Calculated properties

a-GaZnO (Ga:Zn = 5:1), O atom (bonded to 3 Ga; 3.64 Å from the defect) at an O vacancy (charge +2; the missing O was bonded to 3 Ga; nearest metals Ga at 1.9 Å, Ga at 2.6 Å, Ga at 2.8 Å, Ga at 3.0 Å and Ga at 3.0 Å)
functional: DFT-r2SCAN
remark: not checked against measurements; a learned potential made the glass; includes a lasting rearrangement of the glass; without the cell's charged background, about 0.2 eV higher per unit of positive charge; with the core hole its sign may differ
O 1s BE shift (initial state only) vs. mean O BE of the defect-free film: 0.74 eV
initial-state O 1s core-level shift (CLS) from the same atom's binding energy in the pristine structure: -0.06 eV

R3m InGaZnO4 with La substituted for 6.25% of the Zn atoms (7.7×10²⁰ cm⁻³), crystal with Ga and Zn in separate layers, periodic array of neutral dopants, at the undoped r2SCAN lattice, no spin-orbit coupling
functional: DFT-r2SCAN
remark: the same calculation in HSE06 missed its lab check
rigid-band blue shift of the absorption edge of the undoped host at the same electron density: 1.005 eV
optical effective mass for the same electron doping modeled by a rigid Fermi-level shift in the undoped host: 0.391 m₀
unscreened ħω_p (undoped host, rigid bands, same electron concentration): 1.64 eV

bimolecular oxidative-addition reaction between RhCl3(g) and H2S(g) producing RhH(SH)Cl3(g)
functional: ωB97X-D3(BJ)
remark: a ground state's spin is unsure; a species has a lower, rearranged form
change in entropy from reactants to products at 298 K and 1 bar: -137.2 J/(mol K)
zero-point energy correction to the reaction enthalpy: 6.9 kJ mol⁻¹

α-cristobalite SiO2(101) with a single-silanol density of 4.9 nm⁻², reaction O-H* + SiMe4 → O-SiMe3* + CH4 (first ligand exchange), 1.63 nm² cell
functional: HSE06-D3(BJ)//r2SCAN+rVV10 with a ωB97M-V cluster correction
remark: not checked against measurements
energy change on reactant adsorption (adsorbed minus separated): -0.47 eV
ΔE_rxn (separated reactants → separated products): -1.67 eV
pre-desorption reaction energy E_rxn (vs. separated reactants): -1.86 eV
desorption energy of the gas-phase product: 0.19 eV

substitutional Ga on the Ta site in amorphous Ta4N, mean over sites
functional: DFT-r2SCAN
remark: not checked against measurements; a learned potential made the glass
substitution energy relative to bulk Ga and bulk Ta: 0.54 eV

abstraction reaction In(CH3)3 + NH2 → In(CH2)(CH3)2 + NH3 in the gas phase
functional: r2SCAN-D4//ωB97X-D3(BJ)
enthalpy of reaction at 298 K: -28.5 kJ mol⁻¹

elementary step cyclo[C(CH2CH3)(SiH3)CHCHCHCH]* → C5H4Et* + SiH3* on the CoSi2(110) surface terminated by both cobalt and silicon
functional: optB88-vdW//rev-vdW-DF2
remark: the same calculation in rev-vdW-DF2 missed its lab check; a lower path, on which other bonds change too, may exist; it probably has a faster way to split
ETS − EIS, with the adsorbed reactant as initial state: 1.98 eV
ETS − E(gas-phase reactant): 0.59 eV

pristine (100) facet of TiN, one impact of a neutral 50 eV Ar atom, incident at 55° from the normal, on a line that passes 1.00 Å from N at the top and 0.68 Å from Ti 0.2 Å below the top, slab at 0 K, depths below the host's highest atom, negative above it
functional: r2SCAN molecular dynamics
remark: one trajectory, not a mean
substrate kinetic energy Ek at 26 fs: 0.13 eV
substrate kinetic energy Ek at 30.5 fs: 1.63 eV
substrate kinetic energy Ek at 44.7 fs: 8.62 eV
substrate kinetic energy Ek at 59.2 fs: 12.79 eV
substrate kinetic energy Ek at 76.9 fs: 9.21 eV
substrate kinetic energy Ek at 94.6 fs: 10.06 eV

aqueous cleavage of the Si-Ge bond of Si(OH)2-Ge on an edge of a ten-atom cage cut from silicon and capped with H, as on a (100) face, with Si elsewhere (a cluster model of SiGe) by water, 3 further explicit waters, in pure water, associative path
functional: LC-ωPBE-D3(BJ)/SMD//B3LYP-D4
remark: this method missed its lab check
relative Gibbs energy of the post-reaction complex (25 °C, separated reactants as zero): -44.9 kJ mol⁻¹

Si vacancy near the Si(001)/pseudomorphic Ge interface, 7.5 Å into the Si from interface 1, at a site bonded to 4 Si
functional: DFT-HSE06
remark: one site in one model
total spin moment in charge state -2: 0.00 μB
shortest Si-Si distance across the vacancy in charge state -2: 2.63 Å

H loss from SiH3CH3* to form SiH2CH3* and H* on the Si-terminated (112) facet of tetragonal-phase WSi2 already carrying 14.5 Si adatoms per nm², 1.24 nm² cell
functional: rev-vdW-DF2
remark: not checked against measurements; the surface itself rearranges; the layer rearranges into a lower form than its reference; an adsorbed state may be short-lived; the search may have missed a lower arrangement of the layer
energy change of the surface reaction, each species adsorbed on its own: -1.10 eV

a-In–Ga–Zn–O with cation ratio In:Ga:Zn = 2:3:1, 102 O atoms, defect-free, quenched sample 3
functional: HSE06 on r2SCAN geometries
remark: such values missed their lab check; a learned potential made the glass
¹⁷O C_Q magnitude averaged over all sites: 4.08 MHz
mean absolute ¹⁷O quadrupolar coupling constant C_Q over the 62 sites coordinated by 3 metal atoms: 4.98 MHz
mean absolute ¹⁷O quadrupolar coupling constant C_Q over the 39 sites coordinated by 4 metal atoms: 2.69 MHz

pristine Mo(110) slab, band of the rock of CH3 bonded to C (mixed with the bend of CH bonded to two C and N; the 4th highest in wavenumber of 8 such; 2 modes per cell) at the reacting site after the step SiH3(NiPr2) → SiH3* + NiPr2*, 1.1 nm² cell
functional: r2SCAN+rVV10
remark: the product may have lower forms
relative weight of the specified vibration in the band: 65 %

GaInO4Zn in P2/m, V_In–W_In complex, Ga and Zn ordered in rows, charge -1, spin 1/2, on the In site with 6 O at a mean 2.19 Å and the In site with 6 O at a mean 2.19 Å, about C1 symmetry, nucleus: O with 1 W at 2.03 Å, 1 Zn at 2.03 Å and 2 In at 2.21 to 2.22 Å, 2.03 Å from the atom with the most spin
functional: DD-PBE0 on HSE06 geometries
remark: sensitive to the k-mesh
¹⁷O isotropic hyperfine coupling constant: -5.16 MHz
¹⁷O anisotropic hfi parameter (A∥ − a)/2: -4.23 MHz
¹⁷O NQCC: 1.00 MHz
site spin magnetisation (Voronoi-cell integration): 0.041 electrons

hydroxylated α-Al2O3(0001), with 15.3 bridging OH per nm², band of the scissor of CH2 bonded to C and Si (one mode per cell) at the reacting site after the step O-H* + Si(nPr)Cl3 → O-Si(nPr)Cl2* + HCl, 1.4 nm² cell
functional: DFT-PBEsol
remark: not checked against measurements; the product may have lower forms
IR intensity per cell from the dynamic dipole normal to the surface: 1.4 km/mol

beta-N4Si3, V_N–C_N complex, on the N site with 3 Si neighbours at a mean 1.73 Å and the N site with 3 Si neighbours at a mean 1.74 Å, net spin 0 μB at charge +2 and 1 μB at charge +1, in a metastable form at charge +1
functional: DFT-HSE06
remark: one charge is never the lowest (negative U)
generalised configuration coordinate offset ΔQ between the +2 and +1 charge states: 4.12 amu^½ Å
largest shift in atomic position between the relaxed +2 and +1 charge states: 0.54 Å

a-InZnO (In:Zn = 5:1), O atom (bonded to 3 In and 1 Zn; 3.83 Å from the defect) at an O vacancy (charge +2; the missing O was bonded to 3 In; nearest metals In at 2.2 Å, In at 2.4 Å, In at 2.7 Å, Zn at 2.9 Å and In at 3.4 Å)
functional: HSE06 on r2SCAN geometries
remark: such values missed their lab check; a learned potential made the glass
¹⁷O quadrupolar coupling constant C_Q: 2.38 MHz

c-BN, V_B–Si_B complex, charge +1, spin 3/2, about Cs symmetry, nucleus: B with 4 N at 1.53 to 1.58 Å, 1.53 Å from the atom with the most spin
functional: PBEsol on HSE06 geometries
a_iso(¹¹B): -4.70 MHz
A_dip(¹¹B) (A∥ = A_iso + 2A_dip): 1.00 MHz
e²qQ/h for ¹¹B: 0.30 MHz
site spin magnetisation (Voronoi-cell integration): 0.003 electrons

first saddle point on the reaction path for In–As bond rupture by HCl in water-solvated In(OH)2(H2O)-AsH2 (cluster model for InAs), 3 further explicit waters, etchant at 1 mol/L, its parts already together, a path on which the metal first binds the new group; at this point: In-Cl forms and In-O breaks
functional: B3LYP-D4/C-PCM
In–As distance to the leaving group: 2.588 Å
absolute value of the imaginary frequency: 48 cm^-1
In-Cl distance (forming bond): 3.055 Å
forming bond–leaving group bond angle: 95 degrees

the transition state of the gas-phase ligand exchange HfHCl3 + SiH4 → HfH2Cl2 + SiH3Cl, singlet path
functional: ωB97X-D3(BJ)
absolute value of the imaginary frequency: 214 cm^-1
Hf–Si distance for the extra bond between the two reactants: 2.78 Å
Hf–Si Mayer BO (additional inter-reactant bond): 0.35
Hf–H distance for the extra bond between the two reactants: 2.24 Å
Hf–H Mayer BO (additional inter-reactant bond): 0.18
Hirshfeld group charge Q of the atoms originating from the first reactant: -0.06 e

Co in Fm-3m, atomic H_ads on the (111) face, unreconstructed, with the B step (close-packed, with a triangular microfacet), on the vicinal (332) surface with terraces 11.3 Å wide, one H per 7.3 Å of step, with H in the terrace's middle, in an hcp hollow, bonded to 3 Co of the terrace
functional: DFT-PBEsol
atomic magnetic moment of hydrogen: 0.0 μB

NH2OH + Si(OH)3(GeH3) → Si(OH)3(ONH2) + GeH4 (in water), undissociated molecules at 1 mol/L in pure water, no explicit solvent
functional: r2SCAN-D4/SMD//B3LYP-D4
remark: checked against only a few measurements
Gibbs free energy of reaction at 25 °C: -95.0 kJ mol⁻¹

thermal ALD of Ir on Ir(211) from Ir(EtCp)(cod), then O3, doses: 10 Pa for 2 s then 100 Pa for 10 s, with 5 s purges, cod: 1,5-cyclooctadiene
functional: a mean-field microkinetic model on optB88-vdW//rev-vdW-DF2 (worse than guessing on published processes)
remark: this model missed its lab check; every site acts as a step edge in the model; the precursor already loosens a ligand as it lands; the model has no sink for the precursor's carbon, so any that stays limits growth; crowding rests on a rough rule; saturation is unsure, as dense layers rebuild the surface; no growth of Ir, with solid IrO2 favoured; that may be false, as this functional puts deposition too far uphill
net Ir deposition per ALD cycle at 100 °C: 0.00 atoms/nm²
net Ir deposition per ALD cycle at 200 °C: 0.00 atoms/nm²
net Ir deposition per ALD cycle at 300 °C: 0.0072 atoms/nm²

SiOₓ glass (x = 1.5, simulated as Si44O66), reaction Si-O + NH3 → Si-NH2 + H-O of one molecule with one Si-O bond, at one 1.64 Å bond picked for a low transition state, with the attacked Si bonded to 3 O and 1 Si, and the leaving O to 2 Si at an angle of 141° to the bond
functional: PBE0-D3(BJ) on r2SCAN+rVV10 geometries
remark: the glass is a bond-switching model
theoretical Eg (Γ point, unreacted cell without the molecule): 4.58 eV
theoretical cell bandgap at the Γ point with the molecule adjacent, prior to reaction: 4.57 eV
theoretical E_LUMO − E_HOMO at Γ for the TS cell: 4.58 eV
theoretical product-state energy gap of the cell at the Gamma point: 4.58 eV